Cu₃YO₄(1 1 0) (#223) was studied in r2SCAN, where its surface energy per unit area equals 1.10 J/m^2.